Simulation summary

Formula & System & Functional & Remark & Result \\
\hline
OH-covered amorphous SiO₂ (4.1 nm⁻²) & etch step (*O)2Si(OH)2 + HF(g) + HF(g) → (*O)2SiF(OH) + HF(g) + H2O(g) (HF replacing OH, with a second HF as the proton's relay), Si site, starting Si-O bonds (Å): 1.60, 1.63, 1.64, 1.64, cell 1.45 nm² & RPBE//r2SCAN+rVV10 & r2SCAN+rVV10 missed its lab check on barriers; a higher saddle may lie on the way; one patch of a glass that a learned potential made; one site of one small amorphous model; the surface is metastable, as it has a lower form & reaction barrier with respect to the adsorbed reactant 1.14 eV; ΔE_TS (relative to the separated reactants) 0.38 eV; reverse activation energy from the adsorbed products 0.84 eV; largest cumulative energy rise from any state to a later one on the reaction and desorption pathway 1.14 eV \\
slab of Ge(111) whose top-layer atoms are each capped with one H & etch step (*Ge)GeCl3 + HCl(g) → *GeH + GeCl4(g) (HCl breaking the last Ge-Ge back bond), cell area 1.25 nm² & HSE06-D3(BJ)//r2SCAN+rVV10 with a ωB97M-V cluster correction & r2SCAN+rVV10 missed its lab check on barriers & reaction barrier measured from the adsorbed initial state 2.58 eV; ΔE_TS vs. isolated reactants 2.34 eV; reverse activation energy relative to the adsorbed products 2.09 eV; max(E_later − E_earlier) over all pairs of states on the reaction pathway, desorption included 2.58 eV \\
otherwise bare Si(111) (2×2) adatom surface & reaction I* + H* → HI(g) (recombinative desorption) at an adatom and the nearest rest atom (Si-I and Si-H), 1.54 nm² supercell & r2SCAN+rVV10 & this method missed its lab check on barriers; no saddle was found & activation energy E_a 2.73 eV \\
β-Si₃N₄(0001) slab covered with 6.0 F/nm² and 6.0 NH/nm² & etch step (*N)2(*NH)SiF + HCl(g) → (*N)(*NH)SiClF + *NH (HCl breaking the Si-N back bond (to *N)), cell area 1.50 nm² & HSE06-D3(BJ)//r2SCAN+rVV10 & r2SCAN+rVV10 missed its lab check on barriers; a higher saddle may lie on the way; the saddle covers only a later part of the step & reaction barrier measured from the adsorbed initial state 1.74 eV; ΔE_TS vs. isolated reactants 1.46 eV; overall energy barrier (largest rise from any state to a later one) 1.74 eV \\